rhombohedral PtCu₆Al [R-3m] was studied in LDA, where its a equals 4.049 Å, its unit-cell parameter c equals 20.05 Å, its theoretical density equals 10.56 g/cm^3 and its mean nearest-neighbour distance equals 2.455 Å. trigonal Cd₃HgS₄ [P3m1] was studied in PBEsol (remark: without LO-TO splitting), where its highest Γ-point phonon frequency equals 294 cm-1. rhombohedral PbSi₄C₅ [R3m] was studied in GFN1-xTB (tight binding), where its computed smallest valence-to-conduction band gap at the same k-point equals 2.299 eV. Within PBEsol, monoclinic CuInW₂O₈ [C2/c] (+1% (001) biaxial strain) is found to have a (001) out-of-plane strain of -0.788 %.